Computed values

LAK run on Ga5AlN2P4 in P3m1 finished: calculated band-gap energy = 0.0 eV
HSE run on orthorhombic InB3N2As2 in Amm2 (remark: doubtful: it relaxed to a cell whose proportions differ from the given one's by over 8%) finished: calculated band-gap energy = 0.0 eV